Computed values

compound, system, functional, remark, result
Si3H8 adsorbed on Si-terminated MnP-type RhSi(011) (axes b < a < c), -, r2SCAN+rVV10//rev-vdW-DF2, "the same calculation in rev-vdW-DF2 missed its lab check on binding energies; some starts fell apart, so it may be short-lived", harmonic free energy of adsorption at 10 Pa (200 °C) 0.07 eV; harmonic free energy of adsorption at 10 Pa (300 °C) 0.38 eV; harmonic free energy of adsorption at 10 Pa (400 °C) 0.68 eV
clean Co(0001), "surface Co atom (bonded to H and 9 Co, and to C of the adsorbate; 0.1 Å above the adsorbate-free surface's top heavy atom) beside reacted RuCp2 (split into C10H9Ru (on Co) and H (on Co)), surface coverage 1.19 nm⁻²", PBEsol ΔSCF on r2SCAN+rVV10 geometries, "its lab check passed, but had no case like this; other products may be lower; about the mean of a spin-split line", core-level Co 2p3/2 binding-energy shift (relative to the substrate's own line) -0.22 eV
amorphous InGaZnO4 with a low mass density of 5.24 g cm⁻³, "In atom (bonded to 5 O; 3.52 Å from the defect) at interstitial H (charge -1; as H on metal; nearest metals Zn at 1.6 Å, Zn at 2.6 Å, Ga at 2.7 Å, Zn at 3.1 Å and In at 3.1 Å)", HSE06 on r2SCAN geometries, "such values missed their lab check, which had only other elements; a learned potential made the glass; usually not the lowest form at this charge", quadrupole coupling C_Q of ¹¹⁵In 221 MHz
β-Si3N4(0001) surface with 6.0 NH2 and 6.0 NH groups per nm², "N atom (in ClH4HfN2; bonded to 2 H and Hf; one of 2 alike) of the adsorbed product of the step N-HfCl2(NH2)* + NH3 → N-HfCl(NH2)2* + HCl (earlier: HfCl4 binds at N-H and loses Cl as HCl, then NH3 replaces the grafted group's Cl with NH2, releasing HCl), surface coverage 0.67 nm⁻²", r2SCAN ΔSCF on r2SCAN+rVV10 geometries, not checked against measurements; the product may have lower forms, core-level N 1s binding-energy shift (relative to N bonded to 3 H in gaseous NH3) -4.72 eV; initial-state part of the N 1s shift (relative to N bonded to 3 H in gaseous NH3) -2.00 eV; final-state (screening) part of the N 1s shift (relative to N bonded to 3 H in gaseous NH3) -2.72 eV